| Formula | Space group | System | Method | Result | lab value |
|---|---|---|---|---|---|
| CuSn4 | Ccce, No. 68 | (010) plane strained biaxially by -3% | GGA-PBEsol | lattice parameter a 6.100 Å; cell length c 6.092 Å | - |
| CoFe | Imma | -0.8% biaxial strain in the (001) plane | GGA-PBEsol | lattice parameter a 2.762 Å; b-axis lattice constant 3.917 Å; cell length c 7.974 Å; mass density 8.837 g/cm³; ⟨d_NN⟩ 2.397 Å; smallest first-neighbour distance of cobalt 2.397 Å | unstrained CoFe (phase not stated): density = 8.3 g/cm³ (Permendur, nominal 50% Co) |
| TaWMo2Se8 | P-6m2 | -1.5% biaxial strain in the (11-20) plane | PBE+D3(BJ) | lattice parameter a 3.284 Å; cell length c 25.01 Å; mass density 8.364 g/cm³; ⟨d_NN⟩ 2.533 Å; smallest first-neighbour distance of tungsten 2.529 Å; longest W bond length in the first coordination shell 2.541 Å | - |
| NbAsP | Cm | -0.75% uniaxial strain along [010] | GGA-PBEsol | lattice parameter a 9.107 Å; b-axis lattice constant 3.282 Å; cell length c 13.42 Å; mass density 6.635 g/cm³; ⟨d_NN⟩ 2.512 Å; smallest first-neighbour distance of arsenic 2.409 Å | - |